Relaxed structures from a DFT study of interstitial H near the interface of HfO2 on In-terminated InAs(001)

They can include metastable forms and reference structures, such as a clean host or a free molecule. Learned potentials proposed many of the starting structures, and made any amorphous part.

A periodic cell (As40H3Hf42In48O95, charge -1), relaxed in r2SCAN:
228
Lattice="12.2171 0 0 0 12.2171 0 -0.5656 0.4822 28.2393" pbc="T T T"
O 0.877 0.733 0.042
In 12.039 2.756 0.247
In 5.898 3.253 0.214
In 8.619 6.881 0.41
In 9.292 11.899 0.443
In 2.86 0.105 0.733
In 2.763 6.514 0.757
As 10.669 7.962 1.604
As 1.211 4.627 1.709
As 7.376 4.892 1.704
As 10.368 1.612 1.844
As 7.358 10.786 1.778
As 4.566 1.669 1.928
As 4.534 8.022 1.854
As 1.305 10.68 2.026
In 11.912 6.227 3.206
In 9.026 9.284 3.247
In 2.897 3.24 3.252
In 8.857 3.289 3.272
In 5.979 0.103 3.438
In 11.999 0.126 3.364
In 5.902 6.331 3.365
In 2.901 9.264 3.503
As 1.353 1.708 4.794
As 10.452 4.726 4.812
As 4.351 4.778 4.84
As 1.277 7.672 4.834
As 7.491 7.819 4.845
As 7.456 1.717 4.891
As 10.445 10.835 4.867
As 4.43 10.833 4.961
In 12.032 3.21 6.335
In 12.024 9.29 6.342
In 2.838 0.176 6.363
In 8.964 0.157 6.418
In 5.889 3.251 6.376
In 2.815 6.239 6.42
In 8.954 6.252 6.371
In 5.966 9.296 6.443
As 4.346 1.709 7.88
As 10.531 1.677 7.889
As 1.272 4.739 7.948
As 7.396 4.791 7.903
As 4.373 7.775 7.901
As 10.495 7.77 7.878
As 1.359 10.81 7.859
As 7.482 10.825 7.978
In 8.984 3.257 9.339
In 5.861 0.16 9.39
In 2.795 3.177 9.44
In -0.186 12.297 9.388
In 5.849 6.295 9.511
In 11.965 6.286 9.491
In 2.87 9.289 9.471
In 9.025 9.251 9.494
As 7.468 1.694 10.797
As 1.24 1.663 10.934
As 4.349 4.676 10.943
As 10.412 4.764 10.98
As 7.459 7.762 11.031
As 1.227 7.876 10.999
As 10.659 10.695 10.988
As 4.409 10.836 10.957
H 4.412 7.779 11.151
In 3.264 6.749 12.193
In 8.98 12.274 12.175
In 6.005 3.236 12.341
In 2.833 12.372 12.376
In -0.231 3.259 12.466
In 8.956 6.281 12.618
In 5.92 9.298 12.554
In -0.055 9.324 12.813
As 4.453 1.693 13.721
As 10.238 1.706 13.729
As 1.31 4.814 13.911
As 7.692 10.829 13.89
As 7.341 4.681 14.119
As 10.553 7.655 14.237
As 1.512 11.06 14.234
As 4.356 7.999 14.281
In 5.989 12.371 15.116
In 2.953 3.236 15.186
In 11.822 0.433 15.309
In 8.527 2.72 15.497
In 11.568 5.476 15.498
In 5.598 6.067 15.501
In 9.337 9.524 15.638
In 3.225 9.753 15.96
O 11.046 10.81 16.042
O 10.06 4.136 16.149
O 3.916 4.898 16.083
O 5.16 10.832 16.241
O 6.689 1.703 16.453
O 2.692 1.76 16.586
O -0.163 2 16.799
H 8.237 9.344 16.961
O 9.411 1.695 17.203
O 1.565 9.27 17.317
O 10.914 8.357 17.615
O 11.782 5.361 17.703
O 5.617 6.327 17.666
O 8.429 6.536 17.663
Hf -0.284 10.113 17.727
Hf 10.697 3.224 17.838
O 4.127 9.07 17.828
Hf 1.45 1.71 18.021
Hf 3.862 5.293 18.073
Hf 5.683 10.372 18.182
Hf 5.838 1.824 18.275
O 4.691 3.366 18.326
O 0.79 11.952 18.289
Hf 10.24 6.72 18.494
O 7.53 11.402 18.54
O 4.903 12.297 18.5
O 2.27 3.922 18.561
O 10.122 10.909 18.63
O 2.288 6.547 18.703
Hf 9.076 0.5 18.813
Hf 7.076 6.806 19.003
O 6.905 8.885 19.011
Hf 2.57 8.684 19.082
O 0.101 3.09 19.214
O 9.738 4.592 19.169
O 7.545 2.033 19.284
Hf 0.758 5.164 19.443
O 2.593 1.291 19.677
O 10.021 2.123 19.663
O 0.458 9.627 19.676
Hf 8.641 9.959 19.721
O 2.898 10.594 19.766
O 9.024 7.78 19.868
O 11.753 6.864 19.983
O 4.352 5.122 20.062
O 7.224 5.075 20.09
Hf 3.462 3.229 20.24
O 4.336 7.916 20.186
O 5.335 10.465 20.248
Hf 8.461 3.505 20.334
O 5.037 1.904 20.438
Hf 1.217 11.516 20.383
Hf 4.232 12.134 20.462
O 11.718 12.53 20.577
O 8.985 11.85 20.765
O 2.13 4.921 20.997
Hf 11.532 2.382 21.111
O 1.836 7.87 21.118
O 10.22 9.542 21.242
Hf -0.062 8.424 21.264
O -0.299 4.542 21.397
Hf 3.455 6.519 21.414
O 6.876 7.309 21.476
Hf 5.611 8.91 21.492
O 7.671 9.767 21.695
O 1.232 2.531 21.82
O 2.64 12.181 21.828
O 5.806 12.356 21.898
O 9.718 3.238 22.004
O 6.966 3.295 22.041
O 8.874 5.857 22.047
Hf 8.874 7.961 22.012
Hf 10.571 11.517 22.086
O 0.397 10.464 22.169
O 3.724 2.938 22.288
Hf 6.897 5.314 22.334
O 4.993 5.627 22.518
Hf 5.5 1.973 22.594
O 11.191 1.173 22.718
O 10.854 7.451 22.651
Hf 10.558 5.106 22.812
O 4.22 8.074 22.775
Hf 1.413 4.476 22.888
Hf 7.16 11.416 23.136
Hf 2.316 1.463 23.219
O 5.589 10.118 23.229
O 2.727 5.892 23.323
O 9.038 12.267 23.428
O 0.083 5.651 23.836
Hf 9.837 1.957 23.982
O 8.602 8.065 23.975
O 10.84 10.625 24.047
O 4.082 1.062 24.09
O 6.697 1.07 24.079
O 11.102 3.522 24.131
O 1.878 3.168 24.322
O 6.855 5.358 24.349
O 1.019 0.431 24.351
Hf 4.526 6.153 24.432
Hf 0.726 10.597 24.363
Hf 4.268 9.267 24.55
O 9.828 5.747 24.681
O 0.386 8.592 24.692
O 2.746 10.589 24.709
Hf 10.592 7.837 24.803
O 8.385 3.039 24.881
O 7.757 10.542 24.95
O 5.761 7.825 25.062
O 3.194 7.663 25.257
O 4.136 4.542 25.418
O 10.637 0.962 25.531
Hf 9.607 11.215 25.647
Hf 11.585 4.819 25.719
Hf 7.476 8.596 25.718
Hf 7.001 1.833 25.936
Hf 8.253 4.883 25.884
O 9.708 9.143 26.041
O 5.054 10.448 26.048
Hf 3.914 12.259 25.991
Hf 1.354 7.379 26.096
O 1.375 5.347 26.183
Hf 0.34 1.005 26.295
Hf 2.536 3.672 26.292
O 11.529 6.831 26.252
O 0.222 11.113 26.317
O 2.427 1.449 26.497
O 8.214 0.499 26.634
O 0.268 3.131 26.571
O 8.098 6.768 26.608
O 5.278 1.27 26.685
O 6.906 3.649 26.961
O 10.029 4.347 26.964
H 2.9 6.719 27.402
O 1.021 8.457 27.738
O 6.93 8.91 27.658
O 10.083 11.189 27.662
O 3.498 11.489 27.846
O 3.377 4.073 27.986
In -0.409 10.016 28.165
In 5.176 10.108 28.211

A periodic cell (As40H3Hf42In48O95, charge -1), relaxed in r2SCAN:
228
Lattice="12.2171 0 0 0 12.2171 0 -0.5656 0.4822 28.2393" pbc="T T T"
O 0.887 0.733 0.039
In 5.899 3.268 0.222
In 12.053 2.755 0.258
In 8.615 6.881 0.41
In 9.291 11.901 0.448
In 2.857 0.089 0.748
In 2.755 6.512 0.765
As 10.671 7.957 1.591
As 1.209 4.622 1.73
As 7.382 4.895 1.711
As 10.372 1.615 1.848
As 7.363 10.789 1.792
As 4.567 1.667 1.912
As 4.531 8.024 1.854
As 1.297 10.677 2.038
In 11.892 6.23 3.215
In 2.901 3.213 3.263
In 8.864 3.29 3.286
In 9.052 9.285 3.25
In 5.981 0.126 3.443
In 11.999 0.133 3.382
In 5.902 6.338 3.368
In 2.908 9.268 3.513
As 1.364 1.689 4.825
As 10.436 4.737 4.839
As 4.363 4.757 4.824
As 1.251 7.688 4.82
As 7.524 7.808 4.834
As 7.452 1.736 4.909
As 10.462 10.831 4.888
As 4.42 10.87 4.956
In 12.029 3.209 6.336
In 2.795 0.126 6.438
In 8.97 0.165 6.414
In 5.919 3.298 6.421
In 2.783 6.212 6.35
In 8.907 6.222 6.43
In 5.998 9.327 6.374
In 12.074 9.331 6.393
As 4.383 7.766 7.723
As 4.339 1.729 7.875
As 10.537 1.676 7.896
As 1.274 4.747 7.947
As 10.497 7.779 7.869
As 7.301 4.875 8.025
As 1.473 10.681 7.998
As 7.479 10.832 7.973
In 8.961 3.285 9.293
In -0.144 12.255 9.328
In 5.87 0.194 9.37
In 2.812 3.205 9.446
In 11.97 6.31 9.481
In 9.033 9.257 9.482
In 5.625 6.52 9.679
In 3.167 9.018 9.703
As 7.475 1.72 10.79
H 4.398 7.812 10.766
As 1.24 1.655 10.897
As 4.26 4.733 11.042
As 10.402 4.779 10.957
As 10.657 10.72 10.974
As 4.454 10.905 10.997
As 1.253 7.807 11.077
As 7.484 7.796 11.063
In 8.957 12.271 12.169
In 6.006 3.274 12.316
In 11.922 3.198 12.382
In 2.809 12.39 12.379
In 2.787 6.33 12.613
In 8.954 6.269 12.618
In 5.947 9.343 12.564
In -0.05 9.362 12.778
As 4.49 1.68 13.694
As 10.219 1.692 13.736
As 7.716 10.821 13.926
As 1.226 4.595 14.028
As 7.336 4.691 14.127
As 10.561 7.672 14.21
As 4.29 7.958 14.164
As 1.512 11.065 14.238
In 6 12.359 15.122
In 3.067 3.173 15.24
In 11.821 0.431 15.305
In 8.519 2.728 15.498
In 11.515 5.544 15.521
In 5.584 6.103 15.478
In 9.357 9.5 15.674
In 3.236 9.717 15.934
O 11.055 10.804 16.043
O 10.063 4.141 16.143
O 3.906 4.917 16.067
O 5.158 10.811 16.229
O 6.686 1.705 16.451
O 2.726 1.711 16.621
O -0.15 2.003 16.789
H 8.234 9.324 16.975
O 9.418 1.698 17.192
O 1.566 9.263 17.307
O 5.614 6.344 17.646
O 10.912 8.351 17.604
O 11.783 5.369 17.699
O 8.429 6.536 17.66
Hf -0.276 10.11 17.728
Hf 10.704 3.223 17.83
O 4.126 9.057 17.813
Hf 1.448 1.692 18.027
Hf 3.862 5.306 18.068
Hf 5.676 10.37 18.179
Hf 5.836 1.826 18.274
O 4.695 3.375 18.305
O 0.786 11.946 18.292
O 2.274 3.929 18.55
Hf 10.235 6.722 18.505
O 7.527 11.401 18.529
O 4.903 12.296 18.492
O 10.119 10.905 18.62
O 2.286 6.551 18.698
Hf 9.076 0.5 18.803
Hf 7.07 6.808 18.996
O 6.899 8.886 19.011
Hf 2.57 8.685 19.077
O 0.106 3.089 19.208
O 9.744 4.593 19.161
O 7.549 2.034 19.273
Hf 0.759 5.162 19.441
O 2.597 1.303 19.681
O 10.024 2.123 19.651
O 0.46 9.618 19.674
Hf 8.637 9.962 19.718
O 2.896 10.601 19.75
O 9.018 7.784 19.864
O 4.356 5.131 20.048
O 11.752 6.863 19.984
O 7.226 5.077 20.078
Hf 3.467 3.234 20.228
O 4.333 7.922 20.182
O 5.329 10.468 20.244
Hf 8.462 3.507 20.326
O 5.043 1.909 20.423
Hf 1.213 11.501 20.398
Hf 4.229 12.139 20.457
O 11.723 12.529 20.575
O 8.989 11.853 20.75
O 2.135 4.918 20.989
Hf 11.531 2.382 21.107
O 1.835 7.868 21.116
O 10.218 9.542 21.237
Hf -0.063 8.421 21.268
O -0.297 4.543 21.39
Hf 3.455 6.521 21.411
O 6.873 7.311 21.472
Hf 5.61 8.913 21.491
O 7.668 9.772 21.693
O 1.225 2.529 21.822
O 2.639 12.176 21.825
O 5.801 12.36 21.894
O 9.718 3.242 21.994
O 6.967 3.296 22.032
O 8.874 5.86 22.039
Hf 8.87 7.965 22.012
Hf 10.565 11.518 22.084
O 0.395 10.458 22.167
O 3.723 2.933 22.274
Hf 6.898 5.314 22.332
O 4.992 5.621 22.509
Hf 5.5 1.975 22.591
O 11.183 1.173 22.711
O 10.851 7.453 22.65
Hf 10.557 5.105 22.808
O 4.222 8.07 22.772
Hf 1.412 4.476 22.882
Hf 7.151 11.42 23.145
Hf 2.313 1.462 23.219
O 5.583 10.118 23.226
O 2.726 5.892 23.315
O 9.031 12.268 23.415
O 0.082 5.648 23.831
Hf 9.832 1.955 23.982
O 8.598 8.068 23.973
O 10.836 10.629 24.044
O 4.082 1.063 24.083
O 6.694 1.072 24.078
O 11.096 3.521 24.126
O 1.013 0.429 24.343
O 1.877 3.17 24.316
O 6.851 5.361 24.343
Hf 4.527 6.152 24.425
Hf 0.72 10.597 24.37
Hf 4.264 9.265 24.552
O 9.825 5.748 24.674
O 0.382 8.591 24.691
O 2.742 10.588 24.707
Hf 10.588 7.836 24.804
O 8.38 3.04 24.874
O 7.753 10.546 24.952
O 5.759 7.825 25.059
O 3.191 7.66 25.254
O 4.135 4.54 25.406
O 10.636 0.961 25.526
Hf 11.581 4.818 25.716
Hf 7.472 8.597 25.72
Hf 9.606 11.216 25.653
Hf 6.999 1.835 25.938
Hf 8.254 4.883 25.885
O 9.704 9.144 26.039
O 5.051 10.444 26.047
Hf 3.91 12.258 25.99
Hf 1.352 7.377 26.099
O 1.372 5.344 26.179
Hf 0.342 1.008 26.294
Hf 2.538 3.673 26.287
O 11.526 6.828 26.251
O 0.219 11.114 26.318
O 2.426 1.452 26.478
O 8.215 0.503 26.635
O 0.263 3.13 26.569
O 8.095 6.77 26.604
O 5.277 1.264 26.68
O 6.903 3.651 26.958
O 10.022 4.349 26.956
H 2.89 6.718 27.406
O 1.018 8.456 27.738
O 6.927 8.911 27.657
O 10.082 11.19 27.663
O 3.493 11.489 27.842
O 3.381 4.083 27.976
In -0.409 10.016 28.174
In 5.177 10.113 28.218

A periodic cell (As40H3Hf42In48O95, charge +1), relaxed in r2SCAN:
228
Lattice="12.2171 0 0 0 12.2171 0 -0.5656 0.4822 28.2393" pbc="T T T"
O 0.853 0.738 0.039
In 12.016 2.756 0.23
In 5.892 3.253 0.193
In 8.613 6.878 0.405
In 9.284 11.897 0.443
In 2.859 0.125 0.697
In 2.753 6.52 0.751
As 10.665 7.957 1.599
As 1.202 4.622 1.696
As 7.37 4.886 1.698
As 10.359 1.612 1.845
As 7.353 10.78 1.782
As 4.567 1.67 1.918
As 4.528 8.025 1.851
As 1.314 10.687 2.001
In 2.894 3.239 3.223
In 11.893 6.207 3.181
In 9.026 9.28 3.23
In 11.996 0.113 3.328
In 8.842 3.282 3.259
In 5.886 6.322 3.338
In 5.971 0.101 3.426
In 2.905 9.284 3.483
As 1.363 1.679 4.767
As 10.436 4.718 4.815
As 4.346 4.77 4.831
As 1.272 7.67 4.796
As 7.467 7.822 4.823
As 7.448 1.71 4.891
As 10.441 10.835 4.857
As 4.425 10.842 4.973
In 12.02 3.157 6.272
In 8.903 6.246 6.33
In 12.033 9.282 6.285
In 8.959 0.15 6.403
In 2.841 0.188 6.371
In 5.866 3.23 6.359
In 2.815 6.262 6.368
In 5.976 9.307 6.429
As 10.434 7.816 7.837
As 1.331 10.805 7.849
As 4.336 1.723 7.917
As 10.532 1.664 7.883
As 1.324 4.671 7.878
As 7.386 4.758 7.902
As 4.388 7.76 7.888
As 7.485 10.826 7.987
In 11.693 5.977 9.137
In 8.951 3.194 9.335
In 2.934 9.364 9.369
In 12.012 12.287 9.392
In 5.861 12.372 9.393
In 2.829 3.209 9.499
In 5.872 6.269 9.471
In 8.987 9.253 9.533
H 0.445 7.252 10.61
As 7.434 1.694 10.828
As 1.264 1.637 10.916
As 10.364 4.741 10.997
As 4.288 4.826 11.022
As 7.39 7.768 11.045
As 10.655 10.686 11.007
As 4.427 10.815 10.982
As 1.558 8.071 11.29
In 8.928 12.237 12.203
In 5.99 3.312 12.329
In 11.94 3.164 12.402
In 2.838 12.36 12.399
In 8.901 6.299 12.629
In 5.972 9.364 12.631
In 2.849 6.279 12.765
In -0.042 9.474 12.923
As 4.515 1.674 13.686
As 10.205 1.685 13.731
As 7.755 10.773 13.978
As 1.238 4.559 14.05
As 7.347 4.692 14.14
As 10.582 7.652 14.186
As 4.325 7.97 14.218
As 1.53 11.148 14.318
In 6.03 12.349 15.125
In 3.121 3.16 15.268
In 11.778 0.461 15.358
In 8.524 2.72 15.517
In 11.519 5.536 15.532
In 5.627 6.109 15.522
In 9.455 9.354 15.845
In 3.237 9.745 15.973
O 11.076 10.791 16.041
O 10.063 4.14 16.139
O 3.923 4.931 16.058
O 5.157 10.821 16.229
O 6.7 1.708 16.441
O 2.748 1.704 16.633
O -0.129 2.038 16.785
H 8.118 9.329 16.93
O 9.451 1.685 17.182
O 1.567 9.259 17.316
O 10.862 8.372 17.549
O 11.785 5.377 17.692
O 5.619 6.352 17.661
O 8.427 6.556 17.658
Hf -0.248 10.142 17.749
Hf 10.71 3.235 17.843
O 4.133 9.064 17.822
Hf 1.461 1.707 18.035
Hf 3.864 5.311 18.076
Hf 5.686 10.378 18.187
Hf 5.841 1.833 18.277
O 4.699 3.381 18.291
O 0.78 11.955 18.279
O 2.279 3.932 18.549
Hf 10.231 6.724 18.508
O 7.533 11.409 18.53
O 4.909 12.302 18.492
O 10.116 10.895 18.61
O 2.29 6.554 18.698
Hf 9.084 0.502 18.806
Hf 7.076 6.819 19.014
O 6.904 8.897 19.026
Hf 2.58 8.686 19.095
O 0.112 3.1 19.209
O 9.747 4.612 19.156
O 7.561 2.045 19.26
Hf 0.767 5.173 19.449
O 10.03 2.139 19.645
O 2.598 1.306 19.687
O 0.459 9.625 19.68
Hf 8.637 9.972 19.736
O 2.892 10.612 19.745
O 9.025 7.788 19.865
O 4.361 5.133 20.048
O 11.757 6.883 19.967
O 7.23 5.081 20.08
Hf 3.474 3.238 20.234
O 4.335 7.924 20.184
O 5.328 10.473 20.245
Hf 8.465 3.514 20.328
O 5.053 1.917 20.416
Hf 1.22 11.509 20.42
Hf 4.234 12.146 20.458
O 11.727 12.536 20.566
O 8.999 11.861 20.745
O 2.141 4.922 20.992
Hf 11.538 2.386 21.11
O 1.839 7.871 21.117
O 10.222 9.546 21.241
Hf -0.061 8.426 21.277
O -0.293 4.556 21.385
Hf 3.462 6.524 21.421
O 6.877 7.313 21.468
Hf 5.614 8.919 21.494
O 7.673 9.778 21.7
O 1.23 2.536 21.826
O 2.646 12.177 21.831
O 5.803 12.367 21.896
O 9.725 3.243 21.992
O 6.976 3.298 22.03
O 8.877 5.862 22.041
Hf 8.874 7.966 22.018
Hf 10.567 11.523 22.089
O 0.402 10.466 22.169
O 3.73 2.931 22.274
Hf 6.902 5.316 22.335
O 4.996 5.62 22.515
Hf 5.509 1.98 22.594
O 10.854 7.452 22.648
O 11.193 1.173 22.712
Hf 10.562 5.11 22.807
O 4.227 8.072 22.773
Hf 1.416 4.479 22.887
Hf 2.319 1.467 23.223
O 5.582 10.123 23.225
Hf 7.15 11.424 23.155
O 2.732 5.892 23.322
O 9.032 12.275 23.408
O 0.087 5.655 23.832
Hf 9.835 1.961 23.976
O 8.602 8.067 23.977
O 10.838 10.635 24.042
O 4.083 1.071 24.095
O 6.693 1.074 24.084
O 11.106 3.524 24.121
O 1.888 3.172 24.322
O 6.855 5.361 24.348
O 1.022 0.435 24.353
Hf 4.533 6.152 24.434
Hf 0.725 10.601 24.373
Hf 4.266 9.268 24.55
O 9.829 5.746 24.677
O 0.384 8.594 24.687
O 2.744 10.59 24.714
Hf 10.593 7.837 24.807
O 8.385 3.041 24.877
O 7.76 10.546 24.954
O 5.763 7.829 25.06
O 3.197 7.661 25.256
O 4.141 4.547 25.43
O 10.63 0.965 25.526
Hf 11.589 4.821 25.712
Hf 7.476 8.598 25.719
Hf 9.611 11.217 25.653
Hf 7.003 1.838 25.941
Hf 8.257 4.886 25.88
O 9.713 9.146 26.043
O 5.06 10.453 26.042
Hf 3.92 12.263 25.99
Hf 1.356 7.38 26.089
O 1.377 5.349 26.178
Hf 0.332 1.012 26.29
Hf 2.536 3.676 26.294
O 11.53 6.83 26.251
O 0.209 11.116 26.316
O 2.424 1.443 26.518
O 8.214 0.5 26.639
O 0.27 3.133 26.564
O 8.101 6.771 26.606
O 5.277 1.282 26.691
O 6.91 3.655 26.961
O 10.033 4.343 26.963
H 2.902 6.721 27.403
O 1.017 8.457 27.734
O 6.926 8.909 27.661
O 10.078 11.185 27.67
O 3.507 11.487 27.846
O 3.365 4.075 27.997
In -0.412 10.011 28.154
In 5.176 10.109 28.203

A periodic cell (As40H3Hf42In48O95, charge +1), relaxed in r2SCAN:
228
Lattice="12.2171 0 0 0 12.2171 0 -0.5656 0.4822 28.2393" pbc="T T T"
O 0.852 0.741 0.038
In 12.02 2.761 0.23
In 5.895 3.262 0.195
In 8.619 6.884 0.404
In 9.293 11.909 0.44
In 2.863 0.135 0.691
In 2.762 6.534 0.751
As 10.675 7.963 1.592
As 1.208 4.636 1.689
As 7.373 4.897 1.699
As 10.363 1.623 1.848
As 7.361 10.791 1.778
As 4.571 1.679 1.916
As 4.537 8.036 1.858
As 1.318 10.705 2.006
In 2.905 3.261 3.215
In 11.901 6.218 3.181
In 9.045 9.297 3.219
In 12.008 0.136 3.338
In 8.852 3.3 3.262
In 5.902 6.338 3.347
In 5.983 0.116 3.421
In 2.909 9.299 3.483
As 1.353 1.737 4.768
As 10.445 4.735 4.818
As 4.353 4.786 4.832
As 1.278 7.684 4.794
As 7.52 7.818 4.818
As 7.456 1.727 4.89
As 10.45 10.851 4.857
As 4.434 10.859 4.969
In 2.85 0.246 6.329
In 12.03 3.216 6.315
In 12.007 9.265 6.286
In 8.97 0.171 6.401
In 5.878 3.25 6.358
In 2.788 6.244 6.369
In 8.952 6.261 6.372
In 6.031 9.323 6.381
As 4.445 7.741 7.829
As 1.305 10.865 7.798
As 4.342 1.744 7.912
As 10.538 1.683 7.886
As 1.286 4.743 7.934
As 7.392 4.777 7.906
As 10.488 7.795 7.888
As 7.489 10.847 7.98
In 3.193 9.627 9.081
In 8.986 3.243 9.338
In 5.894 0.204 9.39
In 11.933 6.245 9.428
In 12.019 12.329 9.413
In 2.829 3.254 9.47
In 5.896 6.285 9.495
In 9.01 9.269 9.5
H 2.111 8.452 10.513
As 7.459 1.73 10.827
As 1.269 1.685 10.914
As 4.29 4.841 11.022
As 10.389 4.78 10.98
As 7.423 7.781 11.041
As 10.652 10.707 10.997
As 4.45 10.853 10.995
As 1.092 7.616 11.302
In 8.914 12.238 12.202
In 5.977 3.31 12.33
In 11.904 3.18 12.408
In 2.8 12.373 12.39
In 8.898 6.261 12.626
In 5.978 9.331 12.627
In 2.807 6.235 12.778
In -0.1 9.424 12.898
As 4.505 1.657 13.68
As 10.195 1.673 13.737
As 7.747 10.759 13.971
As 1.228 4.511 14.085
As 7.331 4.682 14.147
As 10.538 7.634 14.209
As 4.29 7.959 14.192
As 1.51 11.095 14.277
In 6.025 12.336 15.121
In 11.778 0.44 15.345
In 3.124 3.133 15.285
In 8.516 2.712 15.518
In 11.514 5.527 15.537
In 5.606 6.106 15.51
In 9.444 9.344 15.866
In 3.231 9.733 15.968
O 11.072 10.779 16.043
O 10.057 4.129 16.141
O 3.915 4.918 16.056
O 5.149 10.81 16.225
O 6.691 1.695 16.438
O 2.748 1.671 16.641
O -0.136 2.016 16.784
H 8.1 9.352 16.942
O 9.441 1.678 17.186
O 1.562 9.254 17.313
O 10.853 8.365 17.554
O 11.78 5.37 17.695
O 5.611 6.349 17.652
O 8.421 6.551 17.658
Hf 10.706 3.222 17.841
O 4.128 9.056 17.819
Hf -0.253 10.133 17.752
Hf 1.453 1.689 18.036
Hf 3.858 5.305 18.072
Hf 5.68 10.37 18.186
Hf 5.836 1.824 18.275
O 4.694 3.372 18.286
O 0.775 11.942 18.282
O 2.274 3.925 18.545
Hf 10.224 6.714 18.513
O 7.525 11.403 18.535
O 4.904 12.293 18.49
O 10.11 10.89 18.611
O 2.285 6.548 18.696
Hf 9.077 0.496 18.809
Hf 7.067 6.812 19.011
O 6.896 8.889 19.03
Hf 2.576 8.679 19.094
O 0.108 3.09 19.207
O 9.743 4.603 19.154
O 7.555 2.039 19.26
Hf 0.762 5.164 19.447
O 10.025 2.131 19.646
O 2.593 1.299 19.689
O 0.456 9.614 19.681
Hf 8.632 9.964 19.738
O 2.888 10.605 19.745
O 9.019 7.782 19.867
O 4.359 5.126 20.043
O 11.752 6.875 19.969
O 7.227 5.077 20.078
Hf 3.47 3.23 20.229
O 4.332 7.918 20.182
O 5.323 10.467 20.244
Hf 8.461 3.507 20.327
O 5.049 1.91 20.412
Hf 1.216 11.498 20.425
Hf 4.23 12.14 20.457
O 11.725 12.528 20.568
O 8.995 11.855 20.748
O 2.139 4.914 20.989
Hf 11.535 2.38 21.11
O 1.836 7.864 21.117
O 10.219 9.54 21.242
Hf -0.064 8.417 21.278
O -0.295 4.549 21.384
Hf 3.46 6.516 21.418
O 6.874 7.307 21.471
Hf 5.612 8.913 21.493
O 7.669 9.773 21.7
O 1.225 2.53 21.827
O 2.643 12.169 21.833
O 5.799 12.362 21.894
O 9.722 3.239 21.992
O 6.973 3.293 22.028
O 8.876 5.857 22.04
Hf 8.871 7.96 22.019
Hf 10.564 11.517 22.09
O 0.399 10.459 22.17
O 3.726 2.924 22.27
Hf 6.9 5.311 22.335
O 4.994 5.611 22.512
Hf 5.506 1.975 22.592
O 11.188 1.168 22.712
O 10.852 7.447 22.65
Hf 10.561 5.105 22.807
O 4.227 8.064 22.772
Hf 1.415 4.474 22.885
Hf 2.317 1.463 23.221
O 5.579 10.119 23.223
Hf 7.147 11.42 23.153
O 2.73 5.887 23.318
O 9.03 12.269 23.412
O 0.086 5.649 23.83
Hf 9.831 1.959 23.975
O 8.6 8.066 23.978
O 10.837 10.631 24.045
O 4.081 1.067 24.094
O 6.692 1.072 24.081
O 11.102 3.52 24.122
O 1.888 3.168 24.321
O 6.854 5.361 24.347
O 1.02 0.434 24.353
Hf 4.531 6.15 24.43
Hf 0.724 10.599 24.375
Hf 4.264 9.265 24.55
O 9.829 5.746 24.677
O 0.382 8.593 24.688
O 2.743 10.588 24.713
Hf 10.59 7.837 24.808
O 8.383 3.041 24.876
O 7.754 10.545 24.954
O 5.761 7.827 25.061
O 3.194 7.659 25.252
O 4.141 4.545 25.426
O 10.629 0.963 25.525
Hf 11.589 4.821 25.711
Hf 7.473 8.597 25.719
Hf 9.606 11.216 25.652
Hf 7 1.838 25.939
Hf 8.257 4.886 25.88
O 9.708 9.146 26.044
O 5.057 10.45 26.041
Hf 3.918 12.259 25.989
Hf 1.355 7.381 26.092
O 1.379 5.351 26.178
Hf 0.33 1.013 26.289
Hf 2.537 3.677 26.292
O 11.53 6.83 26.252
O 0.215 11.117 26.319
O 2.424 1.442 26.52
O 8.212 0.501 26.637
O 0.272 3.135 26.563
O 8.101 6.771 26.607
O 5.276 1.279 26.687
O 6.91 3.655 26.962
O 10.034 4.344 26.961
H 2.907 6.726 27.403
O 1.022 8.463 27.734
O 6.927 8.911 27.661
O 10.08 11.19 27.667
O 3.51 11.489 27.848
O 3.368 4.078 27.994
In -0.407 10.02 28.159
In 5.18 10.114 28.204
